Calculated properties

clean amorphous InGaZnO4, surface In atom (bonded to 3 O; 0.9 Å below the adsorbate-free surface's top heavy atom) beside reacted AlMe2Cl (split into CH3AlCl (on O) and CH3 (on O)), surface concentration Γ = 0.86 nm⁻² / r2SCAN+rVV10 (remark: one small patch, and a learned potential made the glass; other products may be lower) / smallest bonded In–O distance: 2.05 Å / max. In-O bond distance: 2.20 Å